Simulation summary

compound  symmetry  method  remark  MnCoAl2–MnCoIn2 mixing energy (P4/mmm endmembers as reference) [meV/atom]
Al3Co2InMn2  Fmmm  DFT (PBEsol)  doubtful: it includes the strain energy of another functional's geometry  73.09
AlCoInMn  Imma  DFT-LDA  doubtful: it includes the strain energy of another functional's geometry  108.4